Calculations on trigonal Cu2PbGeO4 (P-3m1) with PBE yield a mean density of states in a window of roughly ±0.2 eV centred on E_F of 0.387 states/eV per atom. Calculations on PdPb2 (I4/mcm) with PBE yield a mean density of states in a window of roughly ±0.2 eV centred on E_F of 0.516 states/eV per atom. Calculations on cubic perovskite BaRuO3 (Pm-3m) (under uniaxial strain of -1% in the [111] direction) with revPBE (remark: doubtful) yield a mean density of states in a window of roughly ±0.2 eV centred on E_F of 0.539 states/eV per atom and a maximum site-projected spin moment of 1.045 μ_B. Calculations on tetragonal RuCo7 (P4/mmm) with LDA yield a mean density of states in a window of roughly ±0.2 eV centred on E_F of 1.526 states/eV per atom, an electron spin polarization in an energy window around E_F of -21.36 % and a maximum site-projected spin moment of 1.564 μ_B. Calculations on AgCu2Bi (F-43m) with PBEsol yield a mean density of states in a window of roughly ±0.2 eV centred on E_F of 0.363 states/eV per atom and a mean Fermi velocity ⟨v_F⟩ of 7.596 10⁵ m/s. With PBE+D3, we obtain for tetragonal BaPbO2S (P4/mmm) (at the lattice parameters of BaSnO2S) (remark: doubtful) a mean density of states in a window of roughly ±0.2 eV centred on E_F of 0.202 states/eV per atom. Calculations on a 2D form of WTaTe4 (biaxially strained in plane by +1.5%) with PBE yield a mean density of states in a window of roughly ±0.2 eV centred on E_F of 0.375 states/eV per atom and an avg. in-plane σ_2D (tension > 0) of 1.511 N/m. With PBEsol, we obtain for cubic Pb2ZrFeO6 (Fm-3m) a mean density of states in a window of roughly ±0.2 eV centred on E_F of 0.368 states/eV per atom, an electron spin polarization in an energy window around E_F of -99.98 % and a maximum site-projected spin moment of 1.637 μ_B. With PBE, we obtain for trigonal InScNAs (P3m1) (at the lattice parameters of InGaNAs) a mean density of states in a window of roughly ±0.2 eV centred on E_F of 0.365 states/eV per atom. With PBEsol, we obtain for tetragonal Sr2HfMnO6 (P4/mmm) (remark: not the ground state; doubtful) a mean density of states in a window of roughly ±0.2 eV centred on E_F of 0.208 states/eV per atom and an electron spin polarization in an energy window around E_F of 79.09 %. With LDA, we obtain for hexagonal TaV2N3 (P-6m2) (at the lattice parameters of TaNb2N3) (remark: doubtful) a mean density of states in a window of roughly ±0.2 eV centred on E_F of 0.142 states/eV per atom. Calculations on tetragonal Bi2FeAlO6 (P4/mmm) (6 GPa) with PBE+U yield a mean density of states in a window of roughly ±0.2 eV centred on E_F of 0.044 states/eV per atom and an electron spin polarization in an energy window around E_F of 40.34 %. With PBEsol, we obtain for rhombohedral NbSiC2 (R3m) a mean density of states in a window of roughly ±0.2 eV centred on E_F of 0.463 states/eV per atom and a mean Fermi velocity ⟨v_F⟩ of 3.382 10⁵ m/s. Calculations on rhombohedral PtGe (R3m) (at the lattice parameters of SnGe) with PBEsol yield a mean density of states in a window of roughly ±0.2 eV centred on E_F of 0.528 states/eV per atom. Calculations on rhombohedral Ga4PbSi (R3m) (+2% axial strain along [0001] at fixed cross-section) with PBEsol yield a mean density of states in a window of roughly ±0.2 eV centred on E_F of 0.434 states/eV per atom, a ΔE vs. the undeformed cell of 1.223 meV per atom and an axial stress under uniaxial loading (tensile positive) of 1.201 GPa. Calculations on monoclinic TiTaMo4 (P2/m) (-1.5% (001) biaxial strain) with LAK yield a mean density of states in a window of roughly ±0.2 eV centred on E_F of 0.813 states/eV per atom. With LDA, we obtain for trigonal TiSi2C3 (P3m1) a mean density of states in a window of roughly ±0.2 eV centred on E_F of 0.342 states/eV per atom. With PBEsol, we obtain for rhombohedral Al2PBi (R3m) (remark: doubtful) a mean density of states in a window of roughly ±0.2 eV centred on E_F of 0.071 states/eV per atom. Calculations on tetragonal La4InSnPb4 (P4/m) with PBE yield a mean density of states in a window of roughly ±0.2 eV centred on E_F of 0.556 states/eV per atom. Calculations on hexagonal MoTaTe4 (P-6m2) (-2% (0001) biaxial strain) with rev-vdW-DF2 yield a mean density of states in a window of roughly ±0.2 eV centred on E_F of 0.642 states/eV per atom, a ΔE vs. the undeformed cell of 9.882 meV per atom and a mean in-plane stress (negative in compression) of -3.003 GPa. With PBEsol, we obtain for a sheet of VTe2 (on the lattice of MoTe2) (remark: doubtful) a mean density of states in a window of roughly ±0.2 eV centred on E_F of 0.451 states/eV per atom and an electron spin polarization in an energy window around E_F of -14.70 %. Calculations on permingeatite (Cu3SbSe4) (+1% (001) biaxial strain) with PBE yield a mean density of states in a window of roughly ±0.2 eV centred on E_F of 0.445 states/eV per atom, a ΔE vs. the undeformed cell of 0.801 meV per atom and a mean in-plane stress (negative in compression) of 0.512 GPa. Calculations on hexagonal ScTi6W (P-6m2) with r2SCAN+rVV10 yield a mean density of states in a window of roughly ±0.2 eV centred on E_F of 1.161 states/eV per atom. With r2SCAN+rVV10, we obtain for FeNi2O3 (P-3m1) (+0.8% biaxial strain in the (10-10) plane) (remark: not the ground state) a mean density of states in a window of roughly ±0.2 eV centred on E_F of 0.440 states/eV per atom, an electron spin polarization in an energy window around E_F of -100 % and a maximum site-projected spin moment of 3.733 μ_B.